Crystal & System & Functional & Remark & Initial-state Ga 1s core-level shift (CLS) from the mean Ga binding energy in the defect-free film [eV] & Initial-state gallium 1s core-electron binding energy minus that of the same atom without the defect [eV] \\
\hline
non-crystalline Ga-Zn oxide of metal composition Ga:Zn = 5:1 & Ga atom (bonded to 5 O; 3.13 Å from the defect) at an O vacancy holding one H (charge +1; as H on metal; the missing O was bonded to 3 Ga; nearest metals Ga at 1.9 Å, Ga at 2.0 Å, Ga at 2.3 Å, Ga at 3.4 Å and Ga at 3.4 Å) & r2SCAN & not checked against measurements; a learned potential made the glass; without the cell's charged background, about 0.2 eV higher per unit of positive charge; with the core hole its sign may differ & 0.16 & 0.07 \\